Within r²SCAN+rVV10, the reaction Te-O + NH3 → Te-NH2 + H-O of one molecule with one Te-O bond in a-TeO₂ (before reaction, molecule next to a 1.99 Å scissile bond chosen as representative, where the attacked tellurium has 4 O ligands and the leaving oxygen binds 2 Te at 126° to the bond) (remark: a learned potential made the glass) is found to have a net Bader charge of the tellurium atom under attack of 2.31 e, a Bader effective charge of the departing O atom of -1.15 e, a Bader effective charge of the N atom originating from the molecule of -1.31 e and a Bader charge of the transferred hydrogen of 0.48 e.